CdSnBi2 in I-42d; r2SCAN+rVV10; mean Bader charge (Cd): 0.26 e; mean Bader charge (Sn): 0.26 e; mean Bader charge (Bi): -0.26 e
Sr2YTcO6 in P21/c; r2SCAN meta-GGA; mean Bader charge (Sr): 1.62 e; mean Bader charge (Y): 2.18 e; mean Bader charge (Tc): 2.36 e; mean Bader charge (O): -1.30 e
C5H11Cl2O3V in P-1; r2SCAN+rVV10; mean Bader charge (V): 2.15 e; mean Bader charge (H): 0.05 e; mean Bader charge (C): 0.27 e; mean Bader charge (O): -0.95 e; mean Bader charge (Cl): -0.57 e
YRuAl in Pnma; r2SCAN meta-GGA; mean Bader charge (Y): 1.58 e; mean Bader charge (Ru): -2.81 e; mean Bader charge (Al): 1.23 e
Pd4Te in Fdd2; r2SCAN meta-GGA; mean Bader charge (Pd): -0.10 e; mean Bader charge (Te): 0.42 e
Ni2ScAsO6 in R3; r2SCAN+U; mean Bader charge (Ni): 1.32 e; mean Bader charge (Sc): 2.12 e; mean Bader charge (As): 2.85 e; mean Bader charge (O): -1.27 e
C18H12Br2F4N2 in P-1; r2SCAN+rVV10; mean Bader charge (C): 0.25 e; mean Bader charge (H): 0.05 e; mean Bader charge (N): -1.29 e; mean Bader charge (Br): 0.06 e; mean Bader charge (F): -0.68 e
BaRhBi2 in Cmcm; r2SCAN+rVV10; mean Bader charge (Ba): 1.27 e; mean Bader charge (Rh): -0.73 e; mean Bader charge (Bi): -0.27 e
MgGa6Al in P4/mmm; r2SCAN meta-GGA; mean Bader charge (Mg): 1.51 e; mean Bader charge (Ga): -0.45 e; mean Bader charge (Al): 1.18 e
Ag4PdF5 in I4/m; r2SCAN meta-GGA; mean Bader charge (Ag): 0.57 e; mean Bader charge (Pd): 1.31 e; mean Bader charge (F): -0.72 e
CsCoFe2Cl8 in P-1; r2SCAN+U+rVV10; mean Bader charge (Cs): 0.89 e; mean Bader charge (Co): 1.29 e; mean Bader charge (Fe): 1.49 e; mean Bader charge (Cl): -0.64 e
silicon ditelluride (SiTe2) in P2_1/c; r2SCAN+rVV10; mean Bader charge (Si): 0.87 e; mean Bader charge (Te): -0.43 e
K2Sm2PaSe6 in C2/m; r2SCAN+rVV10; mean Bader charge (K): 0.82 e; mean Bader charge (Sm): 1.87 e; mean Bader charge (Pa): 2.11 e; mean Bader charge (Se): -1.25 e
TlCoZrSe3 in P21/m; r2SCAN+rVV10; mean Bader charge (Tl): 0.62 e; mean Bader charge (Co): 0.44 e; mean Bader charge (Zr): 1.94 e; mean Bader charge (Se): -1.00 e
Na2Pd(OH)6 in P-3; r2SCAN+rVV10; mean Bader charge (Na): 0.89 e; mean Bader charge (Pd): 1.53 e; mean Bader charge (O): -1.14 e; mean Bader charge (H): 0.59 e
Ag2InGaS4 in I-4; r2SCAN meta-GGA; mean Bader charge (Ag): 0.44 e; mean Bader charge (In): 1.35 e; mean Bader charge (Ga): 1.33 e; mean Bader charge (S): -0.89 e